Simulation summary

Formula & Space group & System & Functional & Result \\
\hline
SnGeSi4N8 & Pm & +2.4% uniaxial strain along [100], other dimensions held & GFN1-xTB (tight binding) & CBM effective mass 1.36 m_0 \\
MgCdHfGeO6 & R3 & - & DFT-PBE & CBM effective mass 0.33 m_0 \\
AlBN2 & P3m1 & at 10 GPa & DFT (LDA) & direction-averaged hole mass mh (harmonic mean) 0.955 m_0 \\
PtPd4CoSi3 & Pm & - & DFT-PBEsol & DOS within ~0.2 eV of EF 0.467 states/eV per atom; spin polarisation of the electronic states near the Fermi level -39.99 %; maximum site-projected spin moment 0.821 μB \\